{"compound": "clean W(110) surface", "system": "surface W atom (bonded to 10 W, and to Cl and In of the adsorbate; 0.1 Å above the adsorbate-free surface's top heavy atom) beside reacted InCl3 (split into In (on W) and 3 × Cl (on W)), coverage 0.88 per nm²", "method": "PBEsol ΔSCF on r2SCAN+rVV10 geometries", "remark": "its lab check passed, but had no case like this; other products may be lower", "E_B(W 4f7/2) (E_F = 0, calibrated to one experimental line) [eV]": 31.33, "E_B(W 4f7/2) − E_B(substrate W 4f7/2) [eV]": -0.06}